At the HSE06 on r2SCAN geometries level, an O atom (bonded to 1 In and 2 Ga; 3.77 Å from the defect) at interstitial H (charge -1; as a hydroxyl; nearest metals Ga at 2.3 Å, In at 2.6 Å, In at 2.8 Å, Ga at 3.0 Å and In at 3.3 Å) in amorphous In-Ga oxide (In:Ga = 3:1) (remark: such values missed their lab check; a learned potential made the glass; the structure isn't a minimum in HSE06; it may ionize in a larger cell; metals trap two of the electrons, and in HSE06 such forms are almost never as stable as charge +1; includes a lasting rearrangement of the glass) shows a ¹⁷O quadrupolar coupling constant C_Q of 4.15 MHz.

According to r2SCAN+rVV10, the etch step Cl2(g) → Cl (on 1 Ge) + Cl (on 1 O) (Cl2 breaking its Cl-Cl bond) on clean (110) face of GeO2 in the tetragonal rutile structure (1.07 nm² supercell) (remark: sensitive to the slab's thickness) has a zero-point vibrational energy (ZPVE) correction to the barrier height from the adsorbed state of 0.00 eV, a ΔE_ZPE of the transition state vs. separated reactants of 0.02 eV, a ΔE_ZPE of adsorption into the pre-reaction state of 0.02 eV and a zero-point term in the energy of reaction, referenced to the separated reactants of 0.04 eV.

At the r2SCAN+rVV10 level, MoS2 in P6_3/mmc, no. 194 (2H polytype, pure shear stress on the (0001) plane in the [2-1-10] direction) shows a linear-elastic shear modulus of 15.5 GPa.

According to r2SCAN+rVV10, EtSH adsorbed on β-Si3N4(0001) with 6.0 Si-H and 6.0 NH per nm² (coverage 0.67 × 10¹⁴ cm⁻², molecular state) has a shortest H···S hydrogen-bond distance (surface N-H donor) of 2.60 Å.

According to DFT (r2SCAN), vanadium hopping between interstitial positions in Ta2AlC in P6_3/mmc, no. 194 has a V magnetic moment in the lowest-energy configuration of 0 μB, a defect relaxation volume in the ground state of 12.0 Å³, a shortest V–Al interatomic distance in the most stable configuration of 2.31 Å and a shortest V–Ta interatomic distance in the most stable configuration of 2.64 Å.

At the hybrid DFT (HSE06) level, interstitial O defect near the a-Al2O3/β-Ga2O3 interface with (-201) orientation (3.1 Å into the amorphous Al2O3 from interface 1, bonded to 2 Al + 1 O at charge +2, bonded to 3 Al at charge -2, Fermi level at the VBM of β-Ga2O3, against O2 molecules) (remark: one site in one model; not checked against measurements) shows a formation energy of the defect with charge q = 0 of 1.38 eV and a formation energy of the defect with charge q = -2 of 7.23 eV.

At the HSE06 ΔSCF on r2SCAN+rVV10 geometries level, a C atom (bonded to 3 H and C) of intact adsorbed BuPO3H2 on hydroxylated anatase TiO2(001) surface (4.7 terminal OH/nm²) (adsorbed at a surface density of 0.78 × 10¹⁴ per cm²) (remark: not checked against measurements; the real surface's full reconstruction is left out) shows a core-level C 1s binding-energy shift (relative to C bonded to 3 H and C in gaseous BuPO3H2) of -0.29 eV.

According to optB86b-vdW on r2SCAN geometries, Pd_W in WC in P-6m2, no. 187 (remark: not checked against measurements) has a Pd impurity formation energy, referenced to bulk Pd and bulk W of 3.63 eV.

At the r2SCAN with semicore states level, an O atom (bonded to 3 Ga at 1.84 to 1.90 Å) in amorphous ternary oxide containing indium and gallium in a mole ratio of 1 to 1 (quenched sample no. 5, free of defects) (remark: such values missed their lab check; a learned potential made the glass) shows a ¹⁷O quadrupolar coupling constant C_Q of 5.65 MHz.

At the HSE06 on r2SCAN geometries level, Al-doped CdTe (F-43m, 4.5×10²⁰ cm⁻³, 3.12% of Cd sites substituted) (periodic impurity array (q = 0), undoped r2SCAN+rVV10 latt. params., w/o SOC) (remark: this method missed its lab check; the sampled k-points may miss some valleys) shows an optical bandgap increase of the undoped host with as many excess electrons in a homogeneous neutralizing background of 1.110 eV, an optical mass m_opt with the donors replaced by host atoms and jellium at the same free-electron count of 0.338 m_e and a bare free-carrier plasmon energy of the impurity-free host with the same number of added electrons in jellium of 1.36 eV.

At the LDA on PBEsol geometries level, W randomly substituted for Al in Al3Sc in Pm-3m, no. 221 (8% of Al sites, equivalent to 5.8 per 100 total lattice sites) shows a N(E_F) of 0.40 states/(eV atom).

According to DFT (r2SCAN), dissolved Pt in Nb4N3 in I4/mmm (rich limits set by the pure elements or spontaneous vacancies, ignoring other compounds) (remark: this method missed its lab check) has an equilibrium activation energy Q for diffusion via Nb vacancies in the Nb-rich limit, measured from its lowest-energy site of 4.84 eV and an equilibrium activation energy for diffusion by the Nb vacancy mechanism, relative to its most stable site (N-rich limit) of 3.21 eV.

At the ωB97M-V//ωB97X-D3(BJ) level, the metathesis reaction MoO2I2 + TiCl4 → MoO2ClI + TiCl3I in the gas phase (remark: not checked against measurements) shows an enthalpy of the singlet transition state for step 2 of 2 relative to the separated reactants at 298 K of 31.5 kJ/mol.

According to DFT (r2SCAN), Sn on Hf's site next to W on Hf's site in monoclinic HfO2 in P21/c (in its lowest form at each charge) (remark: not checked against measurements) has a relaxation volume in charge state 0 of -2.0 Å³.

According to DD-PBE0 on HSE06 geometries, the La_Zr–H_i pair in ordered Hf0.5Zr0.5O2 in Pc, no. 7 (spin-1/2 center of approximate C1 symmetry in the -1 charge state, polar o-phase, Hf and Zr ordered on alternate (001) planes) (remark: this charge is never the stable one) has an integrated spin density summed over all H sites of 0.01 electrons, an integrated spin density summed over all Hf sites of 0.11 electrons, an integrated spin density summed over all La sites of 0.00 electrons, an integrated spin density summed over all O sites of 0.30 electrons and an integrated spin density summed over all Zr sites of 0.58 electrons.

At the PBEsol ΔSCF on r2SCAN+rVV10 geometries level, an N atom (bonded to 2 N) of intact adsorbed benzotriazole on bare Ge(100), with buckled dimers (p(2×2)) (coverage 0.78 per nm²) (remark: not checked against measurements; less sure, as electrons probably drifted into a level that the hole pulls down) shows a core-level N 1s binding-energy shift (relative to N bonded to 2 N in gaseous benzotriazole) of -1.13 eV.